Formula & Symmetry & System & Theory & Remark & Result \\
\hline
4H-SiC & #186 & complex of magnesium incorporated on the silicon sublattice and a silicon-on-carbon antisite defect, in its lowest form at each charge & HSE06 hybrid DFT & not checked against measurements & thermodynamic transition level ε(0/-1) relative to the valence band maximum at a hydrostatic volumetric strain of -1.5% 1.539 eV; thermodynamic transition level ε(0/-1) relative to the valence band maximum at a hydrostatic volumetric strain of +1.5% 1.439 eV; CTL (0/-1) referenced to the valence band edge, +2% in-plane biaxial strain on (001) 1.429 eV; ε(0/-1) − E_VBM for the lowest-energy orientation under [100] uniaxial stress at -1% strain 1.411 eV; ε(0/-1) − E_VBM for the lowest-energy orientation under [100] uniaxial stress at +1% strain 1.459 eV \\
monoclinic HfO2 & P21/c & Zr on Hf's site next to interstitial Cu, in its lowest form at each charge & HSE06 hybrid DFT & the supercell may bias an open shell's anisotropy; not checked against measurements & thermodynamic transition level ε(+2/+1) relative to the valence band maximum at a hydrostatic volumetric strain of -1.5% 2.435 eV; thermodynamic transition level ε(+2/+1) relative to the valence band maximum at a hydrostatic volumetric strain of +1.5% 2.472 eV; CTL (+2/+1) referenced to the valence band edge, -2% in-plane biaxial strain on (001) 2.408 eV; CTL (+2/+1) referenced to the valence band edge, +2% in-plane biaxial strain on (001) 2.479 eV; CTL (+2/+1) referenced to the valence band edge at -1% strain, uniaxial loading along [100] 2.430 eV; CTL (+2/+1) referenced to the valence band edge at +1% strain, uniaxial loading along [100] 2.473 eV \\